Simulation summary

Q: What does DFT-HSE06 give for CaWO4 (I41/a)?
A: The theoretical band gap is 5.7 eV.

Q: What does DFT-r2SCAN give for the As1 Pt1 Sb1(100) surface (Pnma, no. 62)?
A: The surface energy is 0.9 J/m².

Task: estimate the DFT-r2SCAN result for Li1 Nb8 O10 (Pmmm, no. 47).
Answer: bulk modulus 234 GPa

Q: What does DFT-HSE06 give for Ag1 In6 Li2 Se12 Tl3 (C2/m, no. 12)?
A: The theoretical band gap with spin-orbit coupling is 0.72 eV.

Q: What does r2SCAN+U+rVV10 give for the trippkeite copper(II) metaarsenite(100) surface?
A: The surface energy is 0.4 J/m².

Q: What does DFT-r2SCAN give for β-LiPb (Pm-3m, no. 221)?
A: The bulk modulus is 35 GPa.

Task: estimate the DFT-r2SCAN result for CaBe2P2 (P-3m1).
Answer: density 2.49 g/cm³ and cohesive energy 4.15 eV/atom

Q: What does DFT-r2SCAN give for the spinel Li2ZnMn3O8(100) surface?
A: The surface energy is 1.2 J/m².

Task: estimate the r2SCAN+rVV10 result for As15 B2 Ge2 In13 S64 (P1, no. 1).
Answer: energy of formation -0.3 eV per atom

Q: What does r2SCAN+rVV10 give for Cd1 Hf1 Mg1 Te4 (I-4, no. 82)?
A: The theoretical band gap is 1.6 eV.

Q: What does DFT-r2SCAN give for As3 In1 Y3 (P4/nmm, no. 129)?
A: The energy of formation is -1.5 eV per atom.

Task: estimate the DFT-r2SCAN result for As1 Hf4 Ir2 Pd2 Sb1 Sn2 (R3m, no. 160).
Answer: bulk modulus 151 GPa